compound, space group, functional, remark, electronic density of states near the Fermi level (within about 0.2 eV) [states/eV per atom], average Fermi velocity [10⁵ m/s]
PbHgTe2, P4/mmm, PBEsol+D3(BJ), doubtful, 0.506, 5.035